Computed values

When Bi₄O₃S₃ (P2/m) (with the lattice vectors of Y₄O₃S₃) is calculated with DFT-PBEsol (remark: doubtful: the gap is so narrow that the bands may be crossed or inverted), the computed band-gap energy is 0.10 eV. We ran AM05 on ZrVSi₂ (Pmn2₁) and found that its computed band-gap energy is 0.00 eV.